First-principles data

crystal	symmetry	system	theory	remark	result
Ti3MoCN	Imm2	-	LDA	-	average DOS within approximately ±0.2 eV of the Fermi level 0.504 states/eV per atom
MgGeS₂	P6₃mc	in the unit cell of MgSnS₂	HSE06	-	calculated Eg (direct) 2.680 eV
TiAgIn	F-43m	-	SG4	doubtful: the gap is so narrow that the bands may be crossed or inverted	calculated bandgap energy 0.03 eV
Sr2Pd	I4/mmm	-	PBEsol	-	calculated bandgap energy 0.00 eV
InAl₃P₂As₂	R3m	+2% (0001) biaxial strain, out-of-plane dimension fixed	r2SCAN0	-	calculated bandgap energy 2.95 eV
W₂NiAl₃	R3̄m	-	HSE06	-	bulk elastic modulus 212 GPa
Li₂AlRhO₄	P2/m	-	HSE06	-	heat of formation -2.12 eV/atom
HfRh₂Pd	P4/mmm	-	HSE06	-	average DOS within approximately ±0.2 eV of the Fermi level 0.625 states/eV per atom; mean magnitude of the group velocity on the Fermi surface 5.089 10⁵ m/s; G_VRH 115.1 GPa; polycrystalline Young's modulus (Hill) 295.1 GPa; elastic stiffness constant C11 339.0 GPa; elastic stiffness constant C12 163.0 GPa
Ir₂Cu₂Ni	R3̄m	-	LDA	-	average DOS within approximately ±0.2 eV of the Fermi level 0.901 states/eV per atom; maximum local spin moment 0.000 Bohr magnetons
CaScZn₄	F4̄3m	-	LDA	-	heat of formation -0.30 eV/atom
SrSn₂S₃	P3̄m1	-	PBEsol	-	calculated bandgap energy 0.39 eV
Sr₂Mn₃As₂O₂	I4̄m2	-	MACE-MPA-0 (machine-learned potential)	without LO-TO splitting	highest optical phonon frequency at Γ 357 1/cm